Calculated properties

## AlSb in F-43m, no. 216, mode I cleavage on (111), split across an interplanar gap of 2.67 Å, exposing aluminum on one face and antimony on the opposite face
r²SCAN results
normal traction Tn at rigid opening δ = 1.05 Å: 11.8 GPa
normal traction Tn at rigid opening δ = 1.4 Å: 9.68 GPa
normal traction Tn at rigid opening δ = 1.9 Å: 5.03 GPa
normal traction Tn at rigid opening δ = 2.6 Å: 1.81 GPa
normal traction Tn at rigid opening δ = 3.6 Å: 0.32 GPa

## Mo in Im-3m, no. 229, cleavage along a (100) plane doped with As at Mo sites, As coverage 2.52 atoms nm⁻² or 1 per 4 primitive 1×1 cells, no net cell charge, cleavage through a 1.58 Å interlayer gap
r²SCAN results
remark: r2SCAN probably overstates the clean faces' magnetism
normal traction Tn at rigid opening δ = 2.2 Å: 10.5 GPa

## BeTe in F-43m, no. 216, mode I cleavage on (100), split across an interplanar gap of 1.42 Å, exposing beryllium on one face and tellurium on the opposite face
r²SCAN results
normal traction Tn at rigid opening δ = 0.15 Å: 7.39 GPa
normal traction Tn at rigid opening δ = 0.3 Å: 13.2 GPa
normal traction Tn at rigid opening δ = 0.45 Å: 17.6 GPa
normal traction Tn at rigid opening δ = 0.6 Å: 20.5 GPa
normal traction Tn at rigid opening δ = 0.8 Å: 22.7 GPa
normal traction Tn at rigid opening δ = 0.95 Å: 23.2 GPa

## Ir3Ta in Pm-3m, no. 221, mode I cleavage on (111), L1₂ structure, cleaved between planes 2.25 Å apart, both faces terminated by mixed Ir–Ta layers
r²SCAN results
normal traction Tn at rigid opening δ = 1.05 Å: 31.3 GPa
normal traction Tn at rigid opening δ = 1.4 Å: 20.7 GPa
normal traction Tn at rigid opening δ = 1.9 Å: 10.5 GPa
normal traction Tn at rigid opening δ = 2.6 Å: 3.65 GPa
normal traction Tn at rigid opening δ = 3.6 Å: 0.80 GPa

## BaSnO3 in Pm-3m, no. 221, mode I cleavage on (110), Pm-3m perovskite, cleavage through an atomic plane with its atoms shared between the two fracture surfaces, O termination on both
r²SCAN results
remark: this cut was chosen for its relaxed work, and a flat one may break fewer bonds
normal traction Tn at rigid opening δ = 0.15 Å: 15.0 GPa
normal traction Tn at rigid opening δ = 0.3 Å: 22.7 GPa
normal traction Tn at rigid opening δ = 0.45 Å: 25.7 GPa
normal traction Tn at rigid opening δ = 0.53 Å: 26.1 GPa
normal traction Tn at rigid opening δ = 0.6 Å: 25.8 GPa
normal traction Tn at rigid opening δ = 0.8 Å: 23.8 GPa